Simulation summary

DFT-r2SCAN gives orthorhombic Mg2HfIn4 [Cmmm, #65] a Hf 5d PDOS at EF (states/eV/Hf atom) of 1.00, an In 5s PDOS at EF (states/eV/In atom) of 0.052 and an In 5p PDOS at EF (states/eV/In atom) of 0.26.
DFT-r2SCAN gives tetragonal Ti3Co [I-42m, #121] a Ti 3d PDOS at EF (states/eV/Ti atom) of 1.04 and a Co 3d PDOS at EF (states/eV/Co atom) of 0.45.
DFT-r2SCAN predicts that hexagonal Mg5Ag [P-62m, #189] has an Ag 4d PDOS at EF (states/eV/Ag atom) of 0.017.
DFT-r2SCAN predicts that tetragonal LaScPt2Al [I-4m2, #119] has a La 5d PDOS at EF (states/eV/La atom) of 1.04, a La 4f PDOS at EF (states/eV/La atom) of 0.13, a Sc 3d PDOS at EF (states/eV/Sc atom) of 1.01, a Pt 5d PDOS at EF (states/eV/Pt atom) of 0.25 and an Al 3p PDOS at EF (states/eV/Al atom) of 0.78.
DFT-r2SCAN gives rhombohedral MnPt3Sb8 [R-3, #148] a Mn 3d PDOS at EF (states/eV/Mn atom) of 0.13, a Pt 5d PDOS at EF (states/eV/Pt atom) of 0.057, a Sb 5s PDOS at EF (states/eV/Sb atom) of 0.016 and a Sb 5p PDOS at EF (states/eV/Sb atom) of 0.19.
DFT-r2SCAN predicts that orthorhombic V2Mn3Al3 [Immm, #71] has a V 3d PDOS at EF (states/eV/V atom) of 0.41, a Mn 3d PDOS at EF (states/eV/Mn atom) of 0.52 and an Al 3p PDOS at EF (states/eV/Al atom) of 0.21.
r²SCAN+U predicts that monoclinic EuWF6 [C2/m, #12] has a Eu 5d PDOS at EF (states/eV/Eu atom) of 0.051, a Eu 4f PDOS at EF (states/eV/Eu atom) of 3.99, a W 5d PDOS at EF (states/eV/W atom) of 1.64 and a F 2p PDOS at EF (states/eV/F atom) of 0.078.
r²SCAN+rVV10 gives Cs2ThPuS4 [P2/m] a Th 6d PDOS at EF (states/eV/Th atom) of 0.34, a Th 5f PDOS at EF (states/eV/Th atom) of 0.094, a Pu 6d PDOS at EF (states/eV/Pu atom) of 0.33, a Pu 5f PDOS at EF (states/eV/Pu atom) of 2.02 and a S 3p PDOS at EF (states/eV/S atom) of 0.027.